Crystal & Space group & Functional & V/N [Å3/atom] \\
\hline
monoclinic Li₄N₆Sn₂Sr₃ & C2/m, No. 12 & r2SCAN meta-GGA & 14 \\
Fr2VTeSe2 & C2/m & r2SCAN+rVV10 & 40 \\